Simulation summary

gas-phase dissociative electron attachment e⁻ + SiPh(OMe) → SiPh⁻ + OCH3; B2GP-PLYP-D3(BJ)//ωB97X-D3(BJ) (remark: not checked against measurements); thermochemical onset at 0 K: 3.55 eV
adsorbate-free Cu (100) facet, O atom (in O2; bonded to O, and to 2 Cu of the surface; one of 2 alike) of reacted O3 (split into O (on Cu) and O2 (on Cu)), coverage 0.99 per nm²; RPBE ΔSCF on r²SCAN+rVV10 geometries (remark: other products may be lower); BE(O 1s) relative to the Fermi edge with single-line experimental calibration: 530.36 eV
amorphous SiO2 with 4.1 OH per nm², band of the symmetric C-H stretch of CH2 bonded to C and N (mixed with the symmetric C-H stretch of CH3 bonded to N; 2 modes per cell) at the reacting site before the step O-H* + O-Hf(NEtMe)3* → (O)2Hf(NEtMe)2* + HNEtMe (earlier: Hf(NEtMe)4 binds at O-H and loses NEtMe as HNEtMe), 1.5 nm² cell; DFT-PBEsol (remark: one small patch, and a learned potential made the glass); mean length of the bonds involved in the stretch: 1.113 angstrom
polar orthorhombic (Pca21) ZrO2 with Fe on 12.5% of the cation sites and compensating vacancies on 3.12% of the O sites, stress-free, one quasi-random Zr28Fe4O62 cell, uniform polarization reversal with oxygen crossing the cation planes, through Pbcm; DFT (LDA) (remark: not checked against measurements; includes an atom's hop to another site; an electronic state is unsure); polarisation switching barrier: 115.0 meV per formula unit; energy difference between the reversed and initial states at fixed dopant positions: 20.7 meV per formula unit
glassy InGaZnO4, O atom (bonded to 2 Ga and 1 Zn; 3.91 Å from the defect) at an O vacancy (charge +2; the missing O was bonded to 1 Ga and 3 Zn; nearest metals Zn at 2.1 Å, Zn at 2.6 Å, Zn at 2.7 Å, Ga at 2.9 Å and In at 3.5 Å); LAK on r²SCAN geometries (remark: such values missed their lab check; a learned potential made the glass); ¹⁷O C_Q: 3.41 MHz
monoclinic (P21/c) Hf0.5Zr0.5O2 with Y on 6.25% of the cation sites and compensating vacancies on 1.56% of the O sites, clamped to the polar phase's (001) plane at +3% biaxial strain, in its own lowest orientation, one quasi-random Hf15Zr15Y2O63 cell; HSE06 on r²SCAN+rVV10 geometries (remark: not checked against measurements); highest occupied electronic level measured from that of the polar Pca2_1 film, with energies lined up at the anions: 0.05 eV; conduction band edge relative to that of the polar Pca21 film, with levels aligned at the anions: 0.43 eV
aqueous [Ni(H2P2O7)(H2O)5], octahedral, triplet, ligand bound by 1 phosphoryl O, protonated at phosphoryl O ×2; ligand, in any protonation state: pyrophosphate; ωB97M-V/SMD//B3LYP-D4 with no outer waters; IAO partial charge of Ni: 1.40 e; IAO fragment charge of the H2P2O7 ligand: -1.66 e; average net charge per water ligand from IAO population analysis: 0.05 e; highest IAO charge on any H atom: 0.435 e; spin population at the Ni center: 1.78
extra H atom at an interstitial site near the amorphous HfO2/amorphous In3GaZn2O8 interface, 7.0 Å into the amorphous In3GaZn2O8 from interface 2, bonded to 1 O at charge +1, bonded to 2 In at charge -1, Fermi level at the VBM of amorphous In3GaZn2O8, against H2 molecules; HISS (remark: one site in one model; its depth differs with its charge; not checked against measurements); formation energy (q = -1): 3.93 eV
amorphous SiC:H with a hydrogen content of 42 at.% (simulation cell Si40C44H60), one CO2 molecule, at one cell's lowest site, centred 1.94 Å from the nearest atom of the undisturbed glass, closest contact C to H 2.09 Å; r²SCAN on r²SCAN+rVV10 geometries (remark: not checked against measurements; the glass is a bond-switching model; for the intact gas, which may also react with the glass); dissolution energy (referenced to the free gas, negative if favorable): 0.83 eV
polar orthorhombic (Pca21) HfO2 with Pb on 6.25% of the cation sites and compensating vacancies on 3.12% of the O sites, stress-free, one quasi-random Hf30Pb2O62 cell, uniform polarization reversal with the polar and spacer layers swapping roles; r²SCAN+rVV10 (remark: this method missed its lab check; real films switch at far lower fields); intrinsic E_c from the steepest slope of the path (forward): 13.5 MV/cm; intrinsic coercive field from max. dE/dP along the path, backward switching: 6.0 MV/cm
cubic AlSb (space group F-43m, no. 216), glide on (111) with slip vector 1/2[1-10], in the shuffle set, with 2×10²⁰ free electrons per cm³; DFT (r2SCAN) (remark: not checked against measurements); unstable stacking fault energy γ_usf with relaxation only normal to the slip plane: 953 mJ/m²; position of the unstable stacking fault as a fraction of the slip vector (normal relaxation only): 0.5; theoretical shear strength from the maximum slope of the γ-surface slip path, with relaxation only perpendicular to the slip plane: 7.38 GPa
amorphous indium gallium zinc oxide with an atomic ratio of In:Ga:Zn = 1:3:2, Ga atom (with a share of the trapped electrons; neighbours O at 1.84, 1.88 and 1.92 Å; nearest metal In at 2.65 Å; 4.57 Å from the defect) at interstitial H (charge -1; as a hydroxyl; nearest metals Ga at 2.4 Å, Zn at 2.5 Å, Zn at 2.5 Å, Zn at 2.7 Å and Ga at 2.7 Å); r²SCAN ΔSCF (remark: not checked against measurements; a learned potential made the glass; metals trap two of the electrons, and in HSE06 such forms are almost never as stable as charge +1; includes a lasting rearrangement of the glass; without the cell's charged background, about 0.2 eV higher per unit of positive charge); XPS chemical shift ΔE_b of the Ga 2p level relative to its mean in the defect-free film: -0.35 eV
elementary step *CNH → *CN + *H on the Ni/Si-terminated (010) facet of NiSi in the cell setting with b < a < c; optB88-vdW//rev-vdW-DF2 (remark: not checked against measurements); ΔE of reaction with adsorbates at infinite separation: -0.19 eV
bare (0001) face of ruthenium, reaction CoCp(CO)2 → Co(C5H5)(CO)* + CO* (CoCp(CO)2 = dicarbonyl(cyclopentadienyl)cobalt) at a full inhibitor layer of bis(dimethylamino)dimethylsilane (bound by SiMe2(NMe2)2 → SiC6H17N2* + ½ H2; 1.9 per nm²), 1.57 nm² cell; r²SCAN+rVV10 (remark: not checked against measurements; the inhibitors move aside, over an unknown barrier; the top may be a constrained point on the way into the layer); saddle-point energy relative to the isolated reactants: -0.31 eV
β-Si3N4 (space group P63/m), interstitial C, charge +3, spin 1/2, about Cs symmetry, nucleus: Si with 4 N at 1.70 to 1.86 Å, 2.83 Å from the atom with the most spin, mean of 2 alike; hybrid DFT (HSE06); spin density integrated over the atom's Voronoi cell: 0.013 electrons; net s-electron spin within the atom's projector augmented-wave sphere: 0.003 electrons; p-projected spin magnetization within the atom's PAW sphere: 0.005 electrons; N_d↑ − N_d↓ in the atom's PAW sphere: 0.002 electrons
the aqueous conversion of [TeF(OH)3(H2O)] (distorted square pyramidal, singlet) to [TeF(OH)3] (seesaw, singlet), balanced by liquid water; LC-ωPBE-D3(BJ)/SMD//B3LYP-D4 with no outer waters (remark: not checked against measurements); Gibbs energy change under standard-state conditions at 25 °C: -15.5 kJ/mol